Calculated properties

Calculations on the reaction Fe* + 2 Cl* + Hhfac(g) → Fe vacancy + FeCl(hfac)(g) + HCl(g) at a top Fe atom (originally bonded to 5 Cl) on (10-14)-oriented FeCl2 surface (cell area 1.50 nm²) with rev-vdW-DF2//r²SCAN+rVV10 (remark: r2SCAN+rVV10 missed its lab check on which materials etch; includes a rearrangement of the surface; its electronic state is in doubt; the vacancy's form may be peculiar to r2SCAN+rVV10) yield an energy of the overall reaction per atom removed of 1.13 eV.